1. subsurface interstitial N in the ferromagnetic Co(0001) slab, the most weakly bound atom of an adsorbed layer of 4.2 N atoms/nm² (2 per cell), with the others left on the surface, most stable site 2.15 to 4.3 Å deep: rev-vdW-DF2 (remark: this method missed its lab check on pure metals) energy referenced to nitrogen adsorbed on the surface 0.86 eV
2. cleavage of the Si–N bond in the silicon nitride model cluster Si(NH2)(OH)2-NHSiH3 by aqueous OH⁻ in the presence of N(CH3)4⁺, 3 further explicit waters, etchant at 1 mol/L, its parts already together, associative path: r2SCAN-D4/SMD//B3LYP-D4 (remark: this method missed its lab check; probably overstates the barrier, as another protonated group would leave first; ωB97M-V's Si-N barriers are far below those from measured etch rates) Gibbs free energy barrier at 25 °C (largest rise from the reactants or any preceding minimum) 54.5 kJ mol⁻¹, log10(k_Eyring/s⁻¹) per bond at 25 °C with 1 mol/L pre-associated etchant 3.2
3. hexagonal palladium silicide in P-62m, #189, Ru diffusion via vacancies, on Pd's site, paired with a vacancy of Pd: optB86b-vdW on r2SCAN geometries (remark: not checked against measurements) solute–vacancy binding energy (positive = attractive) 0.16 eV
4. the reaction Ir(C2H4)2(acac)(g) + 2 N2H4(g) → Ir(s) + 3/2 C2H4(g) + 4 HCN(g) + 2 CO(g) + 13/2 H2(g), acac: acetylacetonate: CCSD(T) with measured sublimation enthalpies ΔH_r at 298 K 4.52 eV
5. clean Rh(111) surface, band of the Rh-C stretch of CH3 bonded to Al and Rh (one mode per cell) at the reacting site before the step Cl* + AlMe2* → AlMe2Cl (earlier: AlMe2Cl monomer dissociates at its bond to Cl), 1.0 nm² cell: r2SCAN+rVV10 (remark: not checked against measurements) infrared intensity I_⊥ (per cell, field perpendicular to the surface plane) 1.2 km/mol
6. otherwise bare InP(110), reaction H* + H* → H2(g) (recombinative desorption) at two bonded surface atoms (In-H and P-H), 1.47 nm² cell: r2SCAN+rVV10 d(H–H) at the TS (bond formed) 1.14 Å, TS bond length of the In–H bond that is cleaved 1.88 Å, TS bond length of the P–H bond that is cleaved 1.71 Å, lower bound on the TS imaginary frequency 1256 cm⁻¹
7. one excess Cr atom in hydrogenated a-SiCN at 39 at.% H, charge 0, mean over cells' lowest sites: PBEsol on r2SCAN geometries (remark: not checked against measurements; the glass is a bond-switching model) formation energy in the Cr-rich limit (bulk Cr reference) 2.52 eV, solution energy relative to an isolated Cr atom -2.22 eV
8. phosphorus on Ir sites in the IrAl(110) / Ta-terminated WC-type TaN(0001) coincidence interface, one solute atom per 1.14 nm², matched at 9:16 surface cells, rotated by 5.9°, TaN strained by -0.4% and -4.2%: r2SCAN (remark: this method missed its lab check; an idealized interface, with no sites tried inside the TaN; the host has moments that may be an artifact; the conductor would break within itself first) free-surface minus interface segregation energy per solute atom (Rice-Wang, negative = embrittling), with the solute on the TaN fracture surface -2.28 eV, ΔW_sep (solute on the TaN fracture surface) -0.32 J m-2
9. amorphous Ga-Zn-O with Ga:Zn = 1:1, O atom (bonded to 1 Ga and 2 Zn; 3.14 Å from the defect) at an O vacancy with one H 4.0 Å away (charge -1; as H on metal; the missing O was bonded to 2 Ga and 2 Zn; the metals nearest to the vacant site are Ga at 1.3 Å, Zn at 1.8 Å, Zn at 2.1 Å, Zn at 3.2 Å and Zn at 3.4 Å): r2SCAN (remark: such values missed their lab check; a learned potential made the glass; metals trap two of the electrons) ¹⁷O quadrupole coupling C_Q (eQV_zz/h) 4.87 MHz, asymmetry parameter of the nuclear quadrupole interaction 0.59
10. a-InGaZnO (In:Ga:Zn = 3:2:1), O atom (bonded to 2 In and 1 Ga; to 2 In and 2 Ga without the defect; 2.67 Å from the defect) at an O vacancy (charge +2; the missing O was bonded to 2 In, 1 Ga and 1 Zn; nearest metals Ga at 2.0 Å, In at 2.1 Å, Zn at 2.2 Å, In at 2.2 Å and In at 3.4 Å): LAK on r2SCAN geometries (remark: such values missed their lab check; a learned potential made the glass) ¹⁷O quadrupole coupling C_Q (eQV_zz/h) 3.17 MHz
11. Pd atom dissolved interstitially in amorphous Ni55W45, relaxed from the largest voids, mean over sites: RPBE on r2SCAN geometries (remark: the same calculation in r2SCAN missed its lab check; a learned potential made the glass; other atoms move most in some hops; single hops understate the barrier to diffusion) smallest single-jump activation barrier 2.11 eV
12. amorphous form of Ga2O3, O atom (bonded to 3 Ga at 1.85 to 1.95 Å) (the 2nd highest in coupling of 3 such), defect-free, quenched sample 6: r2SCAN with semicore states (remark: such values missed their lab check; a learned potential made the glass) ¹⁷O quadrupole coupling C_Q (eQV_zz/h) 5.60 MHz